First-principles data

ωB97M-V//ωB97X-D3(BJ) predicts that the gas-phase ion-pair formation e⁻ + AlMe3(NCMe) → AlMe2(NCMe)⁺ + CH3⁻ + e⁻ (NCMe: acetonitrile) (remark: not checked against measurements) has a thermochemical threshold Eth(0 K) of 8.11 eV.
r²SCAN+rVV10//rev-vdW-DF2 gives N(CH3)2 adsorbed on Si-terminated tetragonal MoSi2(112) precovered with 1.6 N(CH3)2 per nm² (1.24 nm² surface supercell) (remark: the same calculation in rev-vdW-DF2 missed its lab check on clean surfaces) a formation energy E_f with respect to gaseous CH4, NH3 and H2 of 0.96 eV and a shift in adsorption energy vs. the clean surface (positive if weaker) of 0.17 eV.
LAK + a wind-force scattering model predicts that the jump of one host Re atom into a neighboring Re vacancy in Re2Al (I4/mmm) (3.24 Å jump with fractional vector 0, 0, 0.34) (remark: the same calculation in r2SCAN missed its lab check; its sign is often wrong in transition metals) has an electron-wind parameter K = ρZ_wind for I ∥ jump vector, counted negative when the wind drives the atom along the electron flow of -734 μΩ·cm.
HSE06 gives wurtzite AlN with In on 25% of the cation sites (stress-free, one quasi-random Al36In12N48 cell) an open-circuit longitudinal sound velocity along the c axis of 8.98 km/s.
HSE06+D3(BJ)//r²SCAN+rVV10 predicts that an isolated Mo atom on H–Si(110) with one H bonded to every outermost Si atom (adsorbate–surface reactions permitted) (remark: the same calculation in r2SCAN+rVV10 missed its lab check; it reacts with the surface, and a lower structure may well be missing) has an E_bind vs. free atom (> 0 if bound) of 2.97 eV.
HSE06 predicts that the boron vacancy in c-boron nitride (lowest-energy configuration for each charge state) (remark: not checked against measurements) has a change in defect formation energy at -1.5% volumetric strain under hydrostatic deformation, charge state -2, Fermi level at the VBM of 93 meV, a change in defect formation energy at +1.5% volumetric strain under hydrostatic deformation, charge state -2, Fermi level at the VBM of -104 meV, an E_f(ε) − E_f(0) for charge state q = -2 with EF at the VBM, biaxial strain ε = -2% in the (001) plane, most favorable orientation of -107 meV, an E_f(ε) − E_f(0) for charge state q = -2 with EF at the VBM, biaxial strain ε = +2% in the (001) plane, most favorable orientation of -639 meV, a change in defect formation energy at -1% strain under uniaxial stress along [110] for charge state -2, most favorable orientation, Fermi level at the VBM of -102 meV and a change in defect formation energy at +1% strain under uniaxial stress along [110] for charge state -2, most favorable orientation, Fermi level at the VBM of -182 meV.
RPA+rSE@PBEsol//r²SCAN+rVV10 predicts that AlCl3/m-HfO2(001) (clean surface) (molecular adsorbate, areal density 0.95 nm⁻²) (remark: not checked against measurements; counts from the monomer, though the vapour can be largely dimers; the surface is metastable, as it has a lower form; at best metastable, as a reacted form is lower in r2SCAN+rVV10) has a ΔE_ads (negative means binding) of -3.60 eV.
r2SCAN predicts that hexagonal gallium nitride (P6_3mc, No. 186) (B4 structure, fully relaxed (pure) shear in the (11-20)[0001] system) (remark: past the first instability in r2SCAN) has a Ga-N bond length (most elongated bond of this type) under a shear strain of 35% of 2.099 Å, a Ga-N bond length (most elongated bond of this type) under a shear strain of 36.8% of 2.109 Å, a Ga-N bond length (most elongated bond of this type) under a shear strain of 38.5% of 2.125 Å and a Ga-N bond length (most elongated bond of this type) under a shear strain of 39.4% of 2.128 Å.
B2GP-PLYP-D3(BJ)//ωB97X-D3(BJ) gives the reaction Si(O)H(g) + e⁻ → SiH⁺(g) + O(g) + 2e⁻ (remark: not checked against measurements) a thermochemical threshold Eth(0 K) of 13.88 eV.
transition-state theory on r²SCAN+rVV10 predicts that the reaction Mo(PhEt)2 → C16H19Mo* + H* (by C-H scission; Mo(PhEt)2 = bis(ethylbenzene)molybdenum) at a full inhibitor layer of (dimethylamino)trimethylsilane (bound by SiMe3(NMe2) → SiC5H14N* + ½ H2; 2.0 per nm²), less one molecule per cell, on Mo (110), bare (1.54 nm² surface unit cell, gas-phase pressure of 10 Pa) (remark: not checked against measurements; a structure isn't fully relaxed; with estimated vibrations) has a log10 of the reaction probability per surface collision at 250 °C of 0.0.
r2SCAN gives cubic cobalt disilicide (Fm-3m, No. 225) (cubic fluorite phase, [210] tensile loading, zero lateral and shear stresses) (remark: this method missed its lab check; in r2SCAN an instability sets in before the peak) an ideal tensile strength σ_ideal at the first Cauchy stress maximum of 33.2 GPa and a ratio of theoretical strength to Young's modulus (σth/E) of 0.181.
HISS predicts that an O vacancy with added NH near the interface of amorphous HfO2 on amorphous In2O3 (2.0 Å into the a-HfO2 from interface 1) (remark: one site in one model; a metastable level in HSE06; the passivant doesn't stay bonded at the defect; includes a wider rearrangement of the stack; the same calculation in HSE06 missed its lab check) has an E(+4/+3) − EV, with EV of amorphous In2O3 of 2.63 eV, an E(+3/+2) − EV, with EV of amorphous In2O3 of 2.15 eV and an E(+2/+1) − EV, with EV of amorphous In2O3 of 2.75 eV.
HSE06 ΔSCF on r²SCAN geometries gives an O atom (neighbours Ga at 1.82 Å (which has 4 O), Ga at 1.83 Å (4 O), Zn at 2.06 Å (4 O); 3.9 Å from the defect) at an O vacancy (charge 0; the missing O was bonded to 1 In, 1 Ga and 1 Zn; nearest metals Zn at 1.7 Å, In at 2.0 Å, Ga at 2.6 Å, Zn at 3.2 Å and Ga at 3.6 Å) in amorphous oxide with a metal composition of In:Ga:Zn = 1:3:2 (remark: not checked against measurements; a learned potential made the glass) an O 1s binding energy relative to the average for oxygen in the defect-free film of -0.03 eV.
PBE0-D3(BJ)//ωB97X-D3(BJ) predicts that the gas-phase EI fragmentation pathway Sb(SiH3)3 + e⁻ → [Sb(SiH3)2]⁺ + SiH3 + 2e⁻ (remark: not checked against measurements) has a thermochemical threshold Eth(0 K) of 10.55 eV.
transition-state theory with Eckart tunneling on ωB97M-V//ωB97X-D3(BJ) (ωB97X-V for some structures) gives the gas-phase reaction MoOF4 + HOSiH2OSiH2OH → Mo(OSiH2OSiH2OH)(OH)F4 (second reactant: a molecular model of a pair of neighbouring silanols; surface modeled: silica) (remark: not checked against measurements; a proton relay through the neighboring OH wasn't searched, and can be far lower) a log10(k∞/cm³ molecule⁻¹ s⁻¹) at 100 °C of -27.1, a log10(k∞/cm³ molecule⁻¹ s⁻¹) at 200 °C of -24.8, a log10(k∞/cm³ molecule⁻¹ s⁻¹) at 300 °C of -23.2 and a log10(k∞/cm³ molecule⁻¹ s⁻¹) at 400 °C of -22.1.
r2SCAN predicts that wz-GaN:Mg,Zr with 25% Mg and 25% Zr as percentages of all cation sites (zero stress, one Ga24Mg12Zr12N48 special quasirandom structure (SQS)) (remark: not checked against measurements) has a low-frequency dielectric constant for E ⊥ c, clamped cell of 11.06 and a static dielectric constant parallel to c at constant strain, ε∥^S of 15.48.
r²SCAN-D4/SMD//B3LYP-D4 with 12 explicit outer waters predicts that the formation of [Bi(H3SiO4)(H2O)7]²⁺ from [Bi(H2O)8]³⁺ and H3SiO4⁻ in aqueous solution with release of H2O (ligand, in any protonation state: silicate) (remark: the same calculation in ωB97M-V/SMD missed its lab check; the method's mean absolute error on like measurements is 1.9 log units) has a base-10 logarithm of the binding constant K at 25 °C of 4.4.
B3LYP-D4/C-PCM with no outer waters predicts that [Ru(C3H2O4)(H2O)4] in water (octahedral, singlet, ligand bound by 2 carboxyl O; ligand, in any protonation state: malonate) has a Ru–O_carboxyl bond distance of 2.070 Å, a shortest bond distance between ruthenium and an aqua ligand of 2.143 Å and a Ru–H2O bond length (max) of 2.175 Å.
r²SCAN+rVV10 gives SF6 on clean Ru(0001) (molecular adsorbate, areal density 0.99 nm⁻²) (remark: at best metastable, as a reacted form is lower in r2SCAN+rVV10) a Q_Bader(adsorbate), net of -0.07 e and a ΔΦ of -0.22 eV.
r2SCAN predicts that an In atom (neighbours O at 2.15, 2.21, 2.30 and 2.31 Å; nearest metal Zn at 3.13 Å; 2.02 Å from the defect) with the most spin in its sphere at an O vacancy (charge +1; the missing O was bonded to 2 In and 1 Zn; nearest metals In at 2.0 Å, Zn at 2.1 Å, In at 2.3 Å, In at 3.1 Å and Zn at 3.8 Å) in amorphous In-Zn-O with In:Zn = 1:1 (remark: not checked against measurements; a learned potential made the glass; it may ionize in a larger cell; this method's Ga and In couplings were 30 to 70% too small in two measured radicals; the isotropic part lacks core polarization; this form is never the stable one in HSE06) has an isotropic hyperfine interaction with the indium-115 nucleus of 4940 MHz, a ¹¹⁵In A-tensor principal value (smallest by absolute value) of 4858 MHz, a second-strongest principal hyperfine coupling to the indium-115 nucleus of 4864 MHz and a largest-magnitude eigenvalue of the In-115 hyperfine matrix of 5096 MHz.
r²SCAN on HSE06 geometries predicts that the silicon-vacancy pair (Si(C)–V(C)) in 4H-silicon carbide (4H polytype, charge -1, spin 1/2, on the quasi-cubic site of C and the quasi-cubic site of C, about C1 symmetry, nucleus: Si with 4 C at 1.87 to 1.89 Å, 3.17 Å from the atom with the most spin) has a N↑ − N↓ in the atom's Voronoi cell of 0.004 electrons.
PBE0-D3(BJ)//ωB97X-D3(BJ) predicts that gaseous ZnEt(OiPr) (name: ethyl(isopropoxo)zinc) (remark: not checked against measurements; the ion is at best metastable) has an adiabatic EA of -0.05 eV and an anion vertical electron detachment energy (VEDE) of 0.85 eV.
LAK on r²SCAN geometries predicts that an O atom (bonded to 4 In at 2.09 to 2.45 Å) in amorphous In-Ga-Zn oxide (In:Ga:Zn = 10:1:1) (defect-free, quenched sample 2) (remark: such values missed their lab check; a learned potential made the glass) has a nuclear quadrupole coupling constant C_Q of ¹⁷O of -1.32 MHz.
ωB97M-V/SMD//B3LYP-D4 gives the splitting of GeF3-OGe(OH)3 (GeO2 model cluster) at the Ge–O bond by H2O2 (its O–O bond remaining unbroken) under aqueous conditions (3 extra explicit H2O, [etchant] = 1 M, associative pathway) (remark: this method missed its lab check) a Gibbs free energy of activation ΔG‡ at 25 °C for the greatest climb from the reactants or any previously reached minimum of 43.4 kJ mol⁻¹ and a log10 of the per-bond transition state theory rate in s⁻¹ at 25 °C in 1 M etchant of 5.2.